When intermetallic Ba10CaLa [I4/mmm, #139] is calculated with MACE-MPA-0 (machine-learned potential) (remark: without LO-TO splitting), the highest optical phonon frequency at Γ is 107 1/cm.
We ran PET-OMat-S (machine-learned potential) on intermetallic Sc2AgGa3 [Pmm2, #25] (at p = 16 GPa) (remark: without LO-TO splitting) and found that its highest optical phonon frequency at Γ is 299 1/cm.
When HfSeTe [P3m1, #156] (biaxially strained by +3% in the (0001) plane, cell otherwise fixed) is calculated with r2SCAN+D3(BJ) (remark: without LO-TO splitting), the highest optical phonon frequency at Γ is 191 1/cm.
We ran PBEsol on Mn2GeSe4 [Cmmm] (on the lattice of Mn2SnSe4) (remark: without LO-TO splitting) and found that its highest optical phonon frequency at Γ is 230 1/cm.
We ran PET-OMat-S (machine-learned potential) on intermetallic TaFePtPd [I-4m2, #119] (remark: without LO-TO splitting) and found that its highest optical phonon frequency at Γ is 187 1/cm.
We ran r2SCAN on In3AlSbP3 [Pmm2, #25] (lattice fixed to that of In3AlAsP3) (remark: without LO-TO splitting) and found that its highest optical phonon frequency at Γ is 429 1/cm.
When the tantalum vanadium germanide TaVGe [Imma, #74] is calculated with r2SCAN (remark: without LO-TO splitting), the highest optical phonon frequency at Γ is 425 1/cm.
We ran r2SCAN on the rhodium tin germanide Rh2Sn3Ge [Fmm2, #42] (lattice fixed to that of Rh2InSn3) (remark: without LO-TO splitting) and found that its highest optical phonon frequency at Γ is 223 1/cm.